At the PBEsol (partly with r2SCAN force constants) + T-matrix and Boltzmann transport level, Ca on Si's site in 3C-SiC [F-43m] (charge +1, 3 unpaired electrons, no free-carrier scattering, 1e20 defects/cm³) (remark: the same calculation in r2SCAN missed its lab check on dopants that give free carriers; the defect's scattering is probably a little low; leaves out scattering by the defect's spin or reorientation; may not be converged in the phonon mesh; from a small supercell, whose images affect the defect strongly) shows a LTC at 300 K with the defect modelled solely by changes in interatomic force constants of 180 W/mK.

At the r2SCAN + T-matrix and Boltzmann transport level, an antimony substitutional in cubic diamond (C) (defect charge +1, carrier-phonon scattering not included) (remark: this method missed its lab check on dopants that give free carriers; rough, as it's largely extrapolated to long waves) shows a κ_ph (T = 300 K, n_def = 1 × 10²¹ cm⁻³) of 111 W/mK.

At the PBEsol (partly with r2SCAN force constants) + T-matrix and Boltzmann transport level, sodium replacing aluminum in corundum (Al2O3) (direction-averaged, q = -2, n_def = 1e20 cm⁻³, carrier-phonon scattering not included) (remark: the same calculation in r2SCAN missed its lab check on dopants that give free carriers; the defect's scattering is probably a little low) shows a phonon thermal conductivity k_ph at 300 K for a Casimir length of 20 nm of 11.0 W/mK, a phonon thermal conductivity k_ph at 300 K for a Casimir length of 100 nm of 17.9 W/mK and a phonon thermal conductivity k_ph at 300 K for a Casimir length of 1000 nm of 26.4 W/mK.

According to PBEsol (partly with r2SCAN force constants) + T-matrix and Boltzmann transport, magnesium replacing zinc in zinc selenide (ZnSe) (electrically neutral) (remark: the same calculation in r2SCAN missed its lab check) has a κ_L at 300 K with 1 × 10¹⁷ defects/cm³ of 18.2 W/mK, a phononic thermal conductivity at 300 K with 1 × 10¹⁸ defects per cubic centimeter of 18.1 W/mK, a κ_lat(300 K) at a defect concentration of 1×10¹⁹ cm⁻³ of 18.0 W/mK, a κ_L at 300 K with 1 × 10²⁰ defects/cm³ of 16.6 W/mK and a κ_ph (T = 300 K, n_def = 1 × 10²¹ cm⁻³) of 11.2 W/mK.

According to PBEsol (partly with r2SCAN force constants) + T-matrix and Boltzmann transport, a fluorine interstitial in β-Ga2O3 (direction-averaged, q = -1, n_def = 1e20 cm⁻³, carrier-phonon scattering not included) (remark: the same calculation in r2SCAN missed its lab check on dopants that give free carriers; the defect's scattering is probably a little low) has a phonon thermal conductivity k_ph at 300 K for a Casimir length of 20 nm of 5.09 W/mK, a phonon thermal conductivity k_ph at 300 K for a Casimir length of 100 nm of 8.04 W/mK and a phonon thermal conductivity k_ph at 300 K for a Casimir length of 1000 nm of 12.1 W/mK.

At the r2SCAN + T-matrix and Boltzmann transport level, Ta on Si's site in diamond cubic Si [Fd-3m] (charge -1, 2 unpaired electrons, no free-carrier scattering) (remark: this method missed its lab check on dopants that give free carriers; leaves out scattering by the defect's spin or reorientation; rough, as it's largely extrapolated to long waves) shows a κ_ph (T = 300 K, n_def = 1 × 10²¹ cm⁻³) of 15.6 W/mK.

According to r2SCAN + T-matrix and Boltzmann transport, manganese replacing magnesium in magnesium oxide (MgO) (1 × 10^20 defects per cm^3, each with charge +2 and 3 unpaired electrons, no phonon scattering by free carriers) (remark: this method missed its lab check on dopants that give free carriers; leaves out scattering by the defect's spin or reorientation) has a κ_L (300 K, defect mass perturbation only) of 47.0 W/mK.

At the r2SCAN + T-matrix and Boltzmann transport level, nitrogen replacing oxygen in monoclinic HfO2 [P21/c] (3-fold O site, q = -1, 1e20 cm⁻³ defects, no phonon-carrier scattering, a < b < c setting) (remark: this method missed its lab check on dopants that give free carriers; the defect's scattering is probably a little low; the host's anharmonic force constants fit less well than usual) shows a lattice contribution to the thermal conductivity parallel to a at 300 K of 12.9 W/mK, a κ_ph (∥ b, T = 300 K) of 14.3 W/mK and a lattice contribution to the thermal conductivity normal to both the a and b axes at 300 K of 10.9 W/mK.

According to r2SCAN + T-matrix and Boltzmann transport, a fluorine interstitial in BN [F-43m] (q = +1, n_def = 1 × 10²⁰ cm⁻³, no scattering by free carriers) (remark: this method missed its lab check on dopants that give free carriers; the defect's scattering is probably a little low) has a phonon thermal conductivity at 300 K including only the defect's force-constant perturbation and not its mass of 476 W/mK.

At the HSE06 (partly with r2SCAN force constants) + T-matrix and Boltzmann transport level, molybdenum replacing aluminum in aluminum nitride (AlN) (direction-averaged, q = +3, n_def = 1e20 cm⁻³, carrier-phonon scattering not included) (remark: the same calculation in r2SCAN missed its lab check on dopants that give free carriers; from a small supercell, whose images affect the defect strongly) shows a κ_L (300 K, defect mass perturbation only) of 157 W/mK.

At the HSE06 (partly with r2SCAN force constants) + T-matrix and Boltzmann transport level, C on O's site in bixbyite In2O3 [Ia-3] (charge -1, 1 unpaired electron, no free-carrier scattering, 1e20 defects/cm³) (remark: the same calculation in r2SCAN missed its lab check on dopants that give free carriers; the defect's scattering is probably a little low; leaves out scattering by the defect's spin or reorientation; the change in the bonds probably reaches beyond the atoms calculated) shows a LTC at 300 K with the defect modelled solely by changes in interatomic force constants of 11.5 W/mK.

According to HSE06 (partly with r2SCAN force constants) + T-matrix and Boltzmann transport, lanthanum replacing indium in indium phosphide (InP) (electrically neutral) (remark: the same calculation in r2SCAN missed its lab check; from a small supercell, whose images affect the defect strongly) has a κ_L at 300 K with 1 × 10¹⁷ defects/cm³ of 70.0 W/mK, a phononic thermal conductivity at 300 K with 1 × 10¹⁸ defects per cubic centimeter of 61.2 W/mK, a κ_lat(300 K) at a defect concentration of 1×10¹⁹ cm⁻³ of 42.4 W/mK, a κ_L at 300 K with 1 × 10²⁰ defects/cm³ of 23.5 W/mK and a κ_ph (T = 300 K, n_def = 1 × 10²¹ cm⁻³) of 9.72 W/mK.

At the r2SCAN + T-matrix and Boltzmann transport level, silver replacing gallium in gallium nitride (GaN) (q = -2, n_def = 1 × 10²⁰ cm⁻³, no scattering by free carriers) (remark: this method missed its lab check on dopants that give free carriers; the defect's scattering is probably a little low) shows an in-plane (⊥ c) lattice thermal conductivity at 300 K of 91.7 W/mK and a c-axis lattice thermal conductivity κ_L at 300 K of 90.4 W/mK.

At the r2SCAN + T-matrix and Boltzmann transport level, boron replacing germanium in zinc-blende GeSi (ordered approximant, net defect charge -1 e, 1×10²⁶ defects/m³, e-ph scattering omitted) (remark: this method missed its lab check on dopants that give free carriers; the real, disordered material conducts heat much less well) shows a phonon thermal conductivity k_ph at 300 K for a Casimir length of 20 nm of 8.07 W/mK, a phonon thermal conductivity k_ph at 300 K for a Casimir length of 100 nm of 18.3 W/mK and a phonon thermal conductivity k_ph at 300 K for a Casimir length of 1000 nm of 41.1 W/mK.

According to PBEsol (partly with r2SCAN force constants) + T-matrix and Boltzmann transport, carbon replacing silicon in beta-Si3N4 [P63/m] (charge state -2, off-center C, free-carrier scattering neglected, defect concentration 1×10²⁰ cm⁻³, directionally averaged) (remark: the same calculation in r2SCAN missed its lab check on dopants that give free carriers; the defect's scattering is probably a little low; this method makes the pure crystal's conductivity far too high) has a phonon thermal conductivity k_ph at 300 K for a Casimir length of 20 nm of 16.9 W/mK, a phonon thermal conductivity k_ph at 300 K for a Casimir length of 100 nm of 33.3 W/mK and a phonon thermal conductivity k_ph at 300 K for a Casimir length of 1000 nm of 61.7 W/mK.

According to PBEsol (partly with r2SCAN force constants) + T-matrix and Boltzmann transport, phosphorus replacing oxygen in wurtzite BeO [P63mc] (charge q = 0, spin moment 1 μ_B, n_def = 1×10²⁰ cm⁻³, orientationally averaged) (remark: the same calculation in r2SCAN missed its lab check; leaves out scattering by the defect's spin or reorientation; the change in the bonds probably reaches beyond the atoms calculated; from a small supercell, whose images affect the defect strongly; rough, as an atom is too loosely held to be harmonic) has a κ_L (300 K, defect mass perturbation only) of 272 W/mK and a LTC at 300 K with the defect modelled solely by changes in interatomic force constants of 132 W/mK.

At the HSE06 (partly with r2SCAN force constants) + T-matrix and Boltzmann transport level, aluminum replacing gallium in zinc indium gallium oxide (ZnInGaO4) [R3m] (1 × 10²⁰ neutral defects per cm³, ordered configuration, averaged over crystal directions) (remark: the same calculation in r2SCAN missed its lab check; the real, disordered material conducts heat much less well) shows a κ_L (300 K, defect mass perturbation only) of 24.8 W/mK and a LTC at 300 K with the defect modelled solely by changes in interatomic force constants of 25.2 W/mK.

According to r2SCAN + T-matrix and Boltzmann transport, antimony replacing germanium in rutile GeO2 (q = +1, n_def = 1 × 10²⁰ cm⁻³, no scattering by free carriers) (remark: this method missed its lab check on dopants that give free carriers; the defect's scattering is probably a little low) has an in-plane (⊥ c) lattice thermal conductivity at 300 K of 40.4 W/mK and a c-axis lattice thermal conductivity κ_L at 300 K of 64.7 W/mK.

At the PBEsol (partly with r2SCAN force constants) + T-matrix and Boltzmann transport level, F on O's site in rutile SnO2 [P42/mnm] (charge +1, no free-carrier scattering, 1e20 defects/cm³, averaged over directions) (remark: the same calculation in r2SCAN missed its lab check on dopants that give free carriers) shows a κ_L (300 K, defect mass perturbation only) of 38.3 W/mK.